Simulation summary

compound	symmetry	system	functional	remark	formation energy from the elements [eV/atom]
VAu3	P63/mmc, #194	-	r²SCAN	not the ground state; doubtful: it includes the strain energy of another functional's geometry	0.0
ordered In0.75Ga0.25Te0.25Se0.75	Pm, #6	-	PET-OMat-S+D3(BJ) (machine-learned potential)	-	-0.4
TiV3Mo4Pd4	I4mm	-	DFT-LDA	doubtful: it includes the strain energy of another functional's geometry	-0.2
La6AgIn5	Cmmm	-	r²SCAN	-	-0.6
Zr6GeBi2	P-62m, #189	-	r²SCAN	-	-0.6
Cs2TlMnCl6	Fm-3m	-	SevenNet-l3i5 (machine-learned potential)	-	-1.5
Pt2Cu	Cmcm	-	GGA-PBEsol	-	-0.1
VTe2H	R3m, #160	two-dimensional structure, 1 layer	PET-OMat-S+D3(BJ) (machine-learned potential)	-	-0.2
Sc2HfPd3Ge3	Amm2, #38	-	HSE	doubtful: it includes the strain energy of another functional's geometry	-1.0
CoNbGe2	P4/nmm, #129	-	PET-OMat-S (machine-learned potential)	-	-0.3
CoNiCu5	C2/c, #15	-	HSE	doubtful: it includes the strain energy of another functional's geometry	0.0
Cs2CaZn2S4	C2/m	-	HSE	-	-1.4